Calculated properties

When CuIn2GeO6 in P-6m2, no. 187 (-1.5% (11-20) biaxial strain) is calculated with DFT-LDA, the density of states within about 0.2 eV of the Fermi level is 0.202 states/eV per atom, the energy relative to the unstrained cell is 4.965 meV/atom and the mean in-plane stress, positive in tension is 1.071 GPa. We ran GGA-PBE on LaYO3 in P-3m1, no. 164 and found that its computed smallest direct gap is 3.745 eV. We ran GGA-PBEsol on Hf2TiWO8 in Pmmm, no. 47 (uniaxial strain ∥ [100]: +2.4%) and found that its computed band gap is 0.00 eV. When La2CoSiO6 in P4/mmm (on the lattice of La2CoTiO6) is calculated with vdW-DF (remark: doubtful), the net moment is 0.17 μB/atom.